| crystal | space group | case | theory | remark | log₁₀ solubility of C (C/host atomic ratio) at 100 °C | log₁₀ solubility of C (C/host atomic ratio) at 400 °C | log₁₀ solubility of C (C/host atomic ratio) at 800 °C |
|---|---|---|---|---|---|---|---|
| Pt | Fm-3m | C trapped at a vacancy, vacancies in equilibrium, under 1 bar each of CH4 and H2, if no compound forms | r2SCAN+rVV10 on rescaled r2SCAN geometries | not checked against measurements; run without spin, though r2SCAN would give the crystal moments | -35.4 | -16.9 | -8.1 |
| Cu (copper) | Fm3̄m | C–vacancy complex, equilibrated vacancies, P_CH₄ = P_H₂ = 1 bar, provided no compound phase forms | DFT-r2SCAN | not checked against measurements | -54.9 | -27.6 | -14.7 |